Calculated properties

NbMoSe2S2 (P3m1, No. 156); PBE+D3(BJ); lattice constant a 3.286 Å; lattice constant c 12.31 Å; density 5.928 g/cm³; mean distance to the nearest neighbour 2.475 Å; shortest distance from Mo to its first shell of neighbours 2.418 Å; longest distance from Mo to its first shell of neighbours 2.539 Å